Computed values

When dicarbonyl(cyclopentadienyl)cobalt adsorbed on model SiOCH: methylated a-SiO2, 2.8 Si-CH3 nm⁻², 1.4 OH nm⁻² (1.45 nm² supercell) is calculated with rev-vdW-DF2//r²SCAN+rVV10 (remark: not checked against measurements; one patch of a glass that a learned potential made; the slab may have a lower form), the molecular ΔE_ads (negative for binding) is -0.63 eV.